alpha-aluminum(III) oxide, Al-site Ru (Ru(Al)), charge 0, spin 1/2, about C3 symmetry, nucleus: O with 3 Al at 1.82 to 1.96 Å and 1 Ru at 2.01 Å, 2.01 Å from the atom with the most spin, mean of 3 alike by r2SCAN on HSE06 geometries → quadrupole coupling eQVzz/h of ¹⁷O -2.95 MHz, net spin on the atom (in its Voronoi cell) 0.032 electrons
ordered Hf0.5Zr0.5O2 [Pc, monoclinic], Hf-site Al next to Hf-site W (Al(Hf)–W(Hf)), polar orthorhombic phase, Hf and Zr in alternate (001) planes, charge -2, spin 3/2, about C1 symmetry, nucleus: O with 1 Zr at 2.11 Å, 1 W at 2.13 Å and 1 Hf at 2.14 Å, 2.13 Å from the atom with the most spin by r2SCAN on HSE06 geometries (remark: the sign means little, as η is near 1) → quadrupole coupling eQVzz/h of ¹⁷O -1.96 MHz
indium gallium zinc oxide (InGaZnO4) [P2/m, monoclinic], Zn-on-Ga antisite next to a missing O atom (Zn(Ga)–v(O)), Ga and Zn ordered in rows, charge 0, spin 1/2, on the O site with 2 Ga and 2 Zn at a mean 1.99 Å, about Cs symmetry, nucleus: O with 1 Zn at 1.97 Å and 3 In at 2.17 to 2.18 Å, 1.97 Å from the atom with the most spin, mean of 2 alike by r2SCAN on HSE06 geometries (remark: this charge is never the stable one) → quadrupole coupling eQVzz/h of ¹⁷O -1.11 MHz, net spin on the atom (in its Voronoi cell) 0.039 electrons
disilicon dinitride oxide (Si2N2O) [Cmc21, orthorhombic], Si-site Al next to Si-site Al (Al(Si)–Al(Si)), charge -1, spin 1/2, about C1 symmetry, nucleus: O with 1 Si at 1.59 Å and 1 Al at 1.70 Å, 2.81 Å from the atom with the most spin by r2SCAN on HSE06 geometries → quadrupole coupling eQVzz/h of ¹⁷O -3.11 MHz, net spin on the atom (in its Voronoi cell) 0.018 electrons
monoclinic HfO2 [P21/c], Ca on Hf's site next to a vacancy of O, charge -1, spin 1/2, on the O site with 3 Hf at a mean 2.08 Å, about C1 symmetry, nucleus: O with 4 Hf at 2.08 to 2.25 Å, 4.92 Å from the atom with the most spin by DD-PBE0 on HSE06 geometries (remark: the sign means little, as η is near 1) → quadrupole coupling eQVzz/h of ¹⁷O -0.74 MHz
monoclinic zirconium(IV) oxide, O-site F next to O-site N (F(O)–N(O)), charge +1, spin 1/2, on the O site with 3 Zr at a mean 2.09 Å and the O site with 3 Zr at a mean 2.09 Å, about C1 symmetry, nucleus: O with 3 Zr at 2.06 to 2.15 Å, 2.87 Å from the atom with the most spin by DD-PBE0 on HSE06 geometries (remark: this charge is never the stable one; the sign means little, as η is near 1) → quadrupole coupling eQVzz/h of ¹⁷O -0.46 MHz
rutile germanium(IV) oxide [P42/mnm, tetragonal], Ge-site Al next to Ge-site Al (Al(Ge)–Al(Ge)), charge -1, spin 1/2, about Cs symmetry, nucleus: O with 3 Ge at 1.89 to 1.90 Å, 2.66 Å from the atom with the most spin, mean of 2 alike by r2SCAN on HSE06 geometries → quadrupole coupling eQVzz/h of ¹⁷O 7.33 MHz, net spin on the atom (in its Voronoi cell) 0.026 electrons
beta-gallium sesquioxide, Ga-site In next to a missing O atom (In(Ga)–v(O)), charge +1, spin 1/2, on the Ga site with 4 O at a mean 1.84 Å and the O site with 3 Ga at a mean 1.91 Å, about Cs symmetry, nucleus: O with 3 Ga at 1.84 to 1.97 Å, 3.05 Å from the atom with the most spin, mean of 2 alike by r2SCAN on HSE06 geometries (remark: this charge is never the stable one) → quadrupole coupling eQVzz/h of ¹⁷O 4.04 MHz, net spin on the atom (in its Voronoi cell) 0.031 electrons
rutile titanium(IV) oxide, Ti-site Ir (Ir(Ti)), charge +2, spin 3/2, about D2h symmetry, nucleus: O with 3 Ti at 1.93 to 2.00 Å, 4.56 Å from the atom with the most spin, mean of 8 alike by DD-PBE0 on HSE06 geometries (remark: the sign means little, as η is near 1) → quadrupole coupling eQVzz/h of ¹⁷O -1.31 MHz
low quartz (silicon(IV) oxide), O-site C next to a Na interstitial defect (C(O)–Na(i)), charge 0, spin 1/2, about C1 symmetry, nucleus: O with 2 Si at 1.60 Å, 2.79 Å from the atom with the most spin by r2SCAN on HSE06 geometries → quadrupole coupling eQVzz/h of ¹⁷O -5.51 MHz, net spin on the atom (in its Voronoi cell) 0.020 electrons
B1 magnesium monoxide, Mg-site B next to Mg-site Ga (B(Mg)–Ga(Mg)), charge +1, spin 1/2, about Cs symmetry, nucleus: O with 1 Ga at 1.96 Å and 4 Mg at 1.99 to 2.12 Å, 2.76 Å from the atom with the most spin, mean of 2 alike by r2SCAN on HSE06 geometries (remark: this charge is never the stable one) → quadrupole coupling eQVzz/h of ¹⁷O -3.74 MHz, net spin on the atom (in its Voronoi cell) 0.042 electrons
cassiterite (tin(IV) oxide), Sn-site Tc (Tc(Sn)), charge 0, spin 3/2, about D2h symmetry, nucleus: O with 3 Sn at 2.06 to 2.07 Å, 3.81 Å from the atom with the most spin, mean of 4 alike by r2SCAN on HSE06 geometries → quadrupole coupling eQVzz/h of ¹⁷O 6.37 MHz, net spin on the atom (in its Voronoi cell) 0.006 electrons
hafnon (hafnium(IV) silicate), Hf-site Ti next to a missing O atom (Ti(Hf)–v(O)), charge +1, spin 1/2, about Cs symmetry, nucleus: O with 1 Si at 1.62 Å, 1 Hf at 2.09 Å and 1 Ti at 2.16 Å, 2.16 Å from the atom with the most spin, mean of 2 alike by PBEsol on HSE06 geometries (remark: the sign means little, as η is near 1) → quadrupole coupling eQVzz/h of ¹⁷O -2.38 MHz